{"compound": "CdSnO3", "space_group": "R32, no. 155", "method": "SevenNet-l3i5 (machine-learned potential)", "bulk modulus B0 [GPa]": 138, "lab value": "CdSnO3 (phase not stated): bulk modulus 185 GPa"}